Computed values

A Si dopant on a Ga site (Si_Ga) in hexagonal AuGaSc in P6̄m2 (site fraction 1/12) was studied in r²SCAN, where its substitution energy equals 0.05 eV. The (100) surface of Cd3Zn2S3Se2 in Imm2 (8.1 Å film) was studied in HSE, where its surface energy equals 0.35 J/m².